Computed values

N-doped Ge (Fd-3m, 8.1×10²⁰ cm⁻³, 1.85 at.% substitutional N), regularly spaced neutral dopants, constrained to the pristine r2SCAN cell, no SO coupling, CBM assigned to the L point by TASK on r2SCAN geometries (remark: not checked against measurements) → energy of the zone-centre electron valley measured from the conduction-band edge, without doping -0.077 eV, EΔ − E_CBM (undoped, valley at k = 0.81 kX) 0.439 eV
Ge (Fd-3m) substitutionally doped with 1.4×10²¹ cm⁻³ Tl (3.12 at.%), regularly spaced neutral dopants, constrained to the pristine r2SCAN cell, no SO coupling, CBM assigned to the L point by HSE06 on r2SCAN geometries (remark: not checked against measurements) → energy of the zone-centre electron valley measured from the conduction-band edge, without doping -0.047 eV, doping-induced change in the conduction valley offset EΓ − Ec -0.008 eV, EΔ − E_CBM (undoped, valley at k = 0.81 kX) 0.323 eV, Δ-valley shift with respect to the CB edge due to doping (valley at 0.81 of Γ→X) -0.006 eV
P-doped Ge (Fd-3m, 6.8×10²⁰ cm⁻³, 1.56 at.% substitutional P), regularly spaced neutral dopants, constrained to the pristine r2SCAN cell, no SO coupling, CBM assigned to the L point by TASK on r2SCAN geometries (remark: not checked against measurements) → energy of the zone-centre electron valley measured from the conduction-band edge, without doping -0.077 eV, doping-induced change in the conduction valley offset EΓ − Ec -0.011 eV, EΔ − E_CBM (undoped, valley at k = 0.81 kX) 0.439 eV, Δ-valley shift with respect to the CB edge due to doping (valley at 0.81 of Γ→X) -0.010 eV
Ge (Fd-3m) substitutionally doped with 1.4×10²¹ cm⁻³ B (3.12 at.%), regularly spaced neutral dopants, constrained to the pristine r2SCAN cell, no SO coupling, CBM assigned to the L point by TASK on r2SCAN geometries (remark: not checked against measurements) → energy of the zone-centre electron valley measured from the conduction-band edge, without doping -0.077 eV, doping-induced change in the conduction valley offset EΓ − Ec -0.007 eV, EΔ − E_CBM (undoped, valley at k = 0.81 kX) 0.439 eV, Δ-valley shift with respect to the CB edge due to doping (valley at 0.81 of Γ→X) 0.024 eV
Si-doped Ge (Fd-3m, 8.1×10²⁰ cm⁻³, 1.85 at.% substitutional Si), regularly spaced neutral dopants, constrained to the pristine r2SCAN cell, no SO coupling, CBM assigned to the L point by r2SCAN (remark: not checked against measurements) → energy of the zone-centre electron valley measured from the conduction-band edge, without doping -0.062 eV, doping-induced change in the conduction valley offset EΓ − Ec 0.018 eV, EΔ − E_CBM (undoped, valley at k = 0.81 kX) 0.346 eV, Δ-valley shift with respect to the CB edge due to doping (valley at 0.81 of Γ→X) -0.018 eV